## B2 ZrRu
RPBE results
near-Fermi-level density of states (DOS, window half-width ≈ 0.2 eV): 0.304 states/eV per atom
⟨vF⟩: 5.799 10⁵ m/s

## orthorhombic NbMoO5 (space group Amm2), (001)-plane biaxial strain: -1.5%
DFT (PBEsol) results
near-Fermi-level density of states (DOS, window half-width ≈ 0.2 eV): 0.310 states/eV per atom
near-EF spin polarization: -4.46 %
E_strained − E_unstrained: 7.743 meV per atom
average in-plane normal stress (+ tensile, − compressive): -6.235 GPa

## Cd2SSe (space group P4/mmm)
DFT (PBE) results
remark: doubtful
near-Fermi-level density of states (DOS, window half-width ≈ 0.2 eV): 0.078 states/eV per atom

## Rh (space group Fm-3m), at 9 GPa
LAK results
near-Fermi-level density of states (DOS, window half-width ≈ 0.2 eV): 1.284 states/eV per atom
⟨vF⟩: 6.201 10⁵ m/s

## tetragonal PbCdH4 (space group P4/mmm), under an applied pressure of 4 GPa
WC results
near-Fermi-level density of states (DOS, window half-width ≈ 0.2 eV): 0.112 states/eV per atom

## tetragonal ordered HgS0.6Te0.4 (space group I4/mmm)
RPBE results
near-Fermi-level density of states (DOS, window half-width ≈ 0.2 eV): 0.386 states/eV per atom

## tetragonal TaVSe5 (space group I4mm)
PBE+U results
near-Fermi-level density of states (DOS, window half-width ≈ 0.2 eV): 0.619 states/eV per atom

## orthorhombic CdB2CGe (space group Pmn21)
rSCAN results
near-Fermi-level density of states (DOS, window half-width ≈ 0.2 eV): 0.160 states/eV per atom

## LaZrBr2, atomically thin sheet, +3.6% in-plane biaxial strain
DFT (PBEsol) results
near-Fermi-level density of states (DOS, window half-width ≈ 0.2 eV): 1.229 states/eV per atom

## orthorhombic Ag3In4 (space group Amm2)
r2SCAN meta-GGA results
near-Fermi-level density of states (DOS, window half-width ≈ 0.2 eV): 0.342 states/eV per atom

## orthorhombic Ca2InSb (space group Amm2)
DFT (PBEsol) results
near-Fermi-level density of states (DOS, window half-width ≈ 0.2 eV): 0.677 states/eV per atom
⟨vF⟩: 3.645 10⁵ m/s

## tetragonal Pd2NiGe2Si (space group P-4m2), (001)-plane biaxial strain: -3.6%
DFT-LDA results
near-Fermi-level density of states (DOS, window half-width ≈ 0.2 eV): 0.276 states/eV per atom

## tetragonal CaTl2Si2 (space group P4mm), (110)-plane biaxial strain: +0.5%
DFT (PBE) results
remark: doubtful
near-Fermi-level density of states (DOS, window half-width ≈ 0.2 eV): 0.271 states/eV per atom

## tetragonal RhPd (space group P4/mmm)
DFT (PBE) results
near-Fermi-level density of states (DOS, window half-width ≈ 0.2 eV): 1.731 states/eV per atom
⟨vF⟩: 3.599 10⁵ m/s

## orthorhombic Sn2CGe (space group Pmm2)
DFT (PBEsol) results
remark: doubtful
near-Fermi-level density of states (DOS, window half-width ≈ 0.2 eV): 0.316 states/eV per atom
⟨vF⟩: 7.179 10⁵ m/s

## tetragonal Ba2PNbO6 (space group P4/mmm)
DFT (PBEsol) results
near-Fermi-level density of states (DOS, window half-width ≈ 0.2 eV): 0.063 states/eV per atom